DFT results

crystal  symmetry  functional  result
Mg2GaAl9  P4/mmm  r²SCAN  distance between nearest aluminum atoms 2.85 Å; minimum gallium–aluminum bond distance d_min 2.85 Å; minimum magnesium–aluminum bond distance d_min 2.88 Å
KRhP4O12  C2/m  r²SCAN  minimum phosphorus–oxygen bond distance d_min 1.47 Å; minimum rhodium–oxygen bond distance d_min 2.01 Å; minimum potassium–oxygen bond distance d_min 2.73 Å